{"formula": "(100) facet of HfF4", "case": "ligand transfer F* + CCl4 → Cl* + CFCl3, which hands Cl to a top Hf atom (originally bonded to 6 F), 1.52 nm² cell", "xc": "rev-vdW-DF2//r²SCAN+rVV10", "remark": "not checked against measurements", "E_ads of the reactant prior to reaction (more negative = stronger binding) [eV]": -0.31, "reaction energy ΔE = E(separated products) − E(separated reactants) [eV]": 0.08, "E(adsorbed products) − E(separated reactants) [eV]": 0.14, "E_des of the gaseous product [eV]": -0.05}
{"formula": "α-quartz SiO2", "case": "pair made of Li in an interstitial position and a Hf substitutional on Si, charge +1", "xc": "r²SCAN", "atoms-in-molecules (AIM) charge of one silicon atom 4.0 Å from the defect's center [e]": 3.22, "q_Bader(Si) averaged over 2 atoms 4.1 Å from the defect center [e]": 3.23, "q_Bader(O) averaged over 2 atoms 5.1 Å from the defect center [e]": -1.61}
{"formula": "the aqueous equilibrium [Hf(OH)2(H2O)6]²⁺ + C2H4O3 ⇌ [Hf(C2H2O3)(H2O)6]²⁺ + 2 H2O", "case": "ligand, in any protonation state: glycolate", "xc": "r²SCAN-D4/SMD//B3LYP-D4 with no outer waters", "remark": "not checked against measurements, and ωB97M-V/SMD's mean absolute error on binding constants is 9.3 log units", "log K_eq at 25 °C": 5.9}
{"formula": "SiN:H (Si-rich, amorphous, H content 13 at.%, model Si52N56H16)", "case": "one He atom, at one cell's bottleneck, in a ring of 5 Si and 5 N atoms, centred 1.08 Å from the nearest atom of the undisturbed glass, closest contact He to H 1.72 Å, at the transition state", "xc": "r²SCAN+rVV10", "remark": "the glass is a bond-switching model", "maximum guest harmonic frequency in the frozen-host approximation [1/cm]": 780, "guest harm. vib. freq. (2nd highest, glass fixed) [1/cm]": 510}
{"formula": "bare diamond(100), with symmetric dimers (2×1)", "case": "C atom (in C5H7O2; bonded to H and 2 C, and to C of the surface) of reacted acetylacetone (enol) (split into C5H7O2 (on C) and H (on C)), coverage 0.99 per nm²", "xc": "PBEsol ΔSCF on r²SCAN+rVV10 geometries", "remark": "not checked against measurements; other products may be lower", "C 1s core-level shift with respect to the C bound to H and 2 C atoms in gaseous Hacac [eV]": 0.26}
{"formula": "(Mg, W)-codoped w-AlN with Mg on 37.5% and W on 12.5% of cation sites", "case": "stress-free, one quasi-random Al24Mg18W6N48 cell, uniform polarization reversal through the layered hexagonal structure", "xc": "HSE06 on r²SCAN+rVV10 geometries", "remark": "not checked against measurements; an electronic state is unsure; a structure wasn't relaxed in its final electronic state; a structure has almost no gap, so the k-mesh may be too coarse; sensitive to the k-mesh or electronic state", "energy barrier to polarisation reversal, ΔE_b [meV per formula unit]": 49.2}
{"formula": "Ga3AlP4 (gallium aluminum phosphide)", "sg": "P-43m, #215", "case": "I substitutional on P, an ordered alloy, with the pure elements as reservoirs", "xc": "r²SCAN with HSE06 band edges", "remark": "not converged with the cell's size; not checked against measurements", "formation energy with the Fermi level at midgap [eV]": 2.38, "favoured charge state with the Fermi energy at the middle of the band gap [e]": 2}
{"formula": "monoclinic HfO2", "sg": "P21/c, #14", "case": "pair made of a S substitutional on O and a S substitutional on O, charge +2, on the O site with 3 Hf at 2.04 to 2.14 Å, atom: Hf with 6 O at 2.01 to 2.86 Å and 2 S at 2.42 to 2.49 Å, 2.4 Å from the defect", "xc": "PBEsol ΔSCF on r²SCAN geometries", "remark": "such values missed their lab check, which had only other elements; the frozen core may make Hf's shifts 10 to 20% too large", "E_B(Hf 4f) − E_B(Hf 4f, perfect crystal) [eV]": 0.11}
{"formula": "Si", "case": "substitutional Sr impurity", "xc": "r²SCAN with HSE06 band edges", "remark": "not converged with the cell's size; a charge may not be stable; unreliable, as a larger cell changes the relaxation energy greatly", "lattice relaxation energy for hole capture by the 0 charge state [eV]": 0.06}
{"formula": "a-In–Ga–Zn–O with cation ratio In:Ga:Zn = 3:1:1", "case": "O atom (bonded to 2 In and 1 Zn; 3.18 Å from the defect) at interstitial H (charge +1; as a hydroxyl; nearest metals In at 2.6 Å, In at 2.6 Å, In at 2.6 Å, Ga at 2.7 Å and In at 2.8 Å)", "xc": "HSE06 on r²SCAN geometries", "remark": "such values missed their lab check; a learned potential made the glass; includes a lasting rearrangement of the glass", "¹⁷O QCC (C_Q) [MHz]": 5.60}
{"formula": "bare bixbyite Y2O3(111)", "case": "reaction Y* + 3 Hacnac(g) → Y vacancy holding 3 H + Y(acnac)3(g) (acnac = 4-iminopent-2-en-2-olate) at a top Y atom (originally bonded to 5 O), 1.94 nm² cell", "xc": "r²SCAN+rVV10", "remark": "this method missed its lab check on which materials etch", "overall reaction energy, normalised to the number of atoms removed [eV]": -0.62}
{"formula": "amorphous InZnO_x (In/Zn = 2/1)", "case": "O atom (bonded to 2 In and 2 Zn; to 2 In and 3 Zn without the defect; 3.72 Å from the defect) at interstitial H (charge -1; as a hydroxyl; nearest metals In at 2.4 Å, In at 2.6 Å, Zn at 2.7 Å, Zn at 2.7 Å and In at 2.8 Å)", "xc": "HSE06 on r²SCAN geometries", "remark": "such values missed their lab check; a learned potential made the glass; it may ionize in a larger cell; metals trap two of the electrons, and in HSE06 such forms are almost never as stable as charge +1", "¹⁷O QCC (C_Q) [MHz]": -1.98}